Simulation summary

Compound  Case  Theory  Average Mo=O bond length [Å]  Mean Mo–O(hydroxido) bond length [Å]  Average Mo–O_w bond distance [Å]  avg. no. of H-bonds donated to outer H₂O  avg. no. of H-bonds accepted from outer H₂O
aqueous species MoO(OH)(H₂O)₄²⁺  octahedral structure, 2S + 1 = 2  B3LYP-D4/C-PCM with 12 explicit outer waters  1.673  1.918  2.142  8.7  1.3